First-principles data

We ran r2SCAN+rVV10 on zinc- and hafnium-codoped wurtzite GaN, with 25% and 25% of cation sites occupied, respectively (σ = 0, single SQS configuration, Ga24Zn12Hf12N48) (remark: not checked against measurements) and found that its unit-cell parameter a is 3.304 angstrom and its c-axis lattice parameter is 5.207 angstrom.
We ran r²SCAN on titanium nitride (TiN) in Fm-3m (uniaxial tension along [111] superimposed on a constant hydrostatic tensile stress of 2 GPa, other stress components relaxed, stress and strain relative to the hydrostatic state) (remark: past the first instability in r2SCAN) and found that its [1-10] lateral strain at a longitudinal tensile strain of 45% is -3.7 % and its [1-10] lateral strain at a longitudinal tensile strain of 47.5% is -4.0 %.
We ran r2SCAN+rVV10 on a Ge2O≡Si• center near the interface of HfO2/SiO2 with Si0.75Ge0.25(001) coherently strained to Si (0.4 Å into the Si0.75Ge0.25 from interface 4, the lower (001) face of Si0.75Ge0.25 against SiO2, total charge 0, reaction: Si-H + NH3 → Si-NH2 + H2) (remark: one path at one site in one model; the products have a lower arrangement; not checked against measurements) and found that its reverse energy barrier is 1.41 eV and its ΔE_rxn is 1.35 eV.
We ran transition-state theory on rev-vdW-DF2//r2SCAN+rVV10 on the reaction N-H* + HfCp2Cl2 → N-Hf(C5H5)2Cl* + HCl (HfCp2Cl2 = dichlorobis(cyclopentadienyl)hafnium) on a-Si3N4 with 4.3 NH2/nm² and 4.3 NH/nm² (1.16 nm² surface unit cell, gas-phase pressure of 10 Pa) (remark: this method missed its lab check on sticking probabilities; its edge-sharing tetrahedra may be unusually reactive; one patch of a glass that a learned potential made; the adsorbed and transition states count from slightly different forms of the surface; the slab has a lower form) and found that its kB T² d ln k/dT for the reaction from the adsorbed state at 250 °C is 0.82 eV and its log k (base 10, k in s⁻¹) for the surface reaction from the adsorbed state at 250 °C is 3.6.
When Ta(CH3)3Cl* dissociation into Ta(CH3)2Cl* + CH3* on the nitrogen-terminated (10-11) surface of ε-TaN is calculated with r2SCAN+rVV10//rev-vdW-DF2 (remark: the same calculation in rev-vdW-DF2 missed its lab check), the reaction barrier measured from the adsorbed reactant is 0.50 eV.
When the reaction Si-H* + HfI4 → Si-I* + HfHI3 on H-terminated Si(100)-(2×1), one H per surface dimer atom (1.18 nm² surface unit cell, gas-phase pressure of 10 Pa) is calculated with transition-state theory on ωB97M-V//r2SCAN+rVV10 (remark: r2SCAN+rVV10 missed its lab check on sticking probabilities), the log10 of the net turnover frequency in s⁻¹ at 150 °C, neglecting competing reactions is -7.4, the log10 of the net turnover frequency in s⁻¹ at 250 °C, neglecting competing reactions is -6.3, the log10 of the net turnover frequency in s⁻¹ at 350 °C, neglecting competing reactions is -5.6 and the log10 of the net turnover frequency in s⁻¹ at 450 °C, neglecting competing reactions is -5.0.
When an O atom (bonded to 1 In, 1 Ga and 2 Zn; 3.01 Å from the defect) at an O vacancy holding one H (charge +1; as H on metal; the missing O was bonded to 1 In, 1 Ga and 1 Zn; nearest metals In at 1.9 Å, Ga at 2.3 Å, Zn at 2.4 Å, In at 2.8 Å and In at 3.4 Å) in amorphous form of InGaZnO4 is calculated with r²SCAN (remark: not checked against measurements; a learned potential made the glass; without the cell's charged background, about 0.2 eV higher per unit of positive charge; with the core hole its sign may differ), the O 1s binding energy shift in the initial-state approximation, relative to the O mean in the pristine film is -0.28 eV and the initial-state O 1s core-level shift (CLS) from the same atom's binding energy in the pristine structure is -0.19 eV.
We ran rev-vdW-DF2 on RhCl on I/Rh(111) at an I precoverage of 4.0 atoms/nm² (surface cell area 1.01 nm²) and found that its net adsorbate charge (Bader partitioning of the electron density) is -0.31 e, its work function shift upon adsorption is 0.13 eV and its ω_max of the adsorbate (harmonic) is 249 cm^-1.
When a surface Mo atom (bonded to O and 10 Mo, and to N of the adsorbate; 1.1 Å below the adsorbate-free surface's top heavy atom) beside reacted SiH3(NMe2) (split into C2H8NSi (on Mo and O) and H (on Mo)) on p(2×1)-O/Mo(110) (0.5 ML, threefold hollow) (adsorbate coverage of 0.89 per nm²) is calculated with PBEsol ΔSCF on r2SCAN+rVV10 geometries (remark: its lab check passed, but had no case like this; other products may be lower), the Mo 3d5/2 XPS peak position on a Fermi-referenced binding-energy scale calibrated with one measured line is 227.88 eV and the Mo 3d5/2 CLS relative to the substrate component is -0.02 eV.
When a Ga atom (bonded to 4 O; 3.09 Å from the defect) at interstitial H (charge -1; as H on metal; nearest metals Ga at 1.6 Å, Zn at 1.9 Å, Zn at 2.6 Å, Ga at 2.7 Å and Ga at 3.1 Å) in amorphous indium gallium zinc oxide with an atomic ratio of In:Ga:Zn = 1:3:6 is calculated with LAK on r2SCAN geometries (remark: such values missed their lab check; a learned potential made the glass; usually not the lowest form at this charge; the sign means little, as η is near 1), the ⁷¹Ga quadrupole coupling C_Q (eQV_zz/h) is -9.7 MHz.
When an all-amorphous HfO2/SiO2 layer stack (IF2) is calculated with r²SCAN (remark: one small model of the interface; the same calculation in HSE06 missed its lab check), the valence-band-edge difference, amorphous HfO2 minus amorphous SiO2 is 0.39 eV and the E_CBM(a-SiO2) − E_CBM(a-HfO2) is 1.53 eV.
When an O atom (bonded to 4 In; 2.86 Å from the defect) at an O vacancy holding two H (charge 0; as two H on metals; the missing O was bonded to 2 In and 2 Ga; nearest metals Ga at 2.1 Å, In at 2.1 Å, Ga at 2.2 Å, In at 2.5 Å and Ga at 3.3 Å) in indium gallium oxide (amorphous, 3 In per 1 Ga) is calculated with r²SCAN (remark: such values missed their lab check; a learned potential made the glass), the ¹⁷O quadrupole coupling C_Q (eQV_zz/h) is 1.62 MHz and the η (EFG) is 0.29.
We ran rev-vdW-DF2 on NiI adsorbed on Si-terminated NiSi2(111) (remark: this method missed its lab check) and found that its formation energy with Ni(s), HI(g) and H2(g) as reference states is -1.73 eV.
When gaseous PdF3 (name: palladium trifluoride) is calculated with r2SCAN-D4//ωB97X-D3(BJ) (remark: not checked against measurements; the double hybrid and the other functionals disagree), the IP_vert is 11.85 eV.
When O3 adsorbed on amorphous SiO2 with 4.1 Si-CH3 per nm² (coverage 0.69 per nm², intact) is calculated with rev-vdW-DF2//r2SCAN+rVV10 (remark: not checked against measurements; one small patch, and a learned potential made the glass; at best metastable, as a reacted form is lower in r2SCAN+rVV10), the binding energy to the surface (negative if bound) is -0.28 eV.
We ran ωB97M-V with measured sublimation enthalpies and rev-vdW-DF2's formation energy of the solid on the reaction 3 MoO2Cl2(g) + 5 Si2Cl6(g) + 6 H2(g) → Mo3Si(s) + 9 SiCl4(g) + 6 H2O(g) (remark: this method missed its lab check) and found that its change in enthalpy on reaction, ΔH, at 298 K is -10.51 eV.